Calculated properties

Compound & Symmetry & Functional & Result \\
\hline
potassium mercury indium sulfide (KHg2InS4) & I222 & r2SCAN+rVV10 shifted to the HSE06 gap & refractive index n along [100] at λ = 589 nm 2.68; refractive index n along [010] at λ = 589 nm 2.53; real part of the refractive index for E ∥ c at 589 nm 2.20 \\
Cs4OCl2 & C2/m & hybrid DFT (HSE06) & computed band-gap energy 2.89 eV \\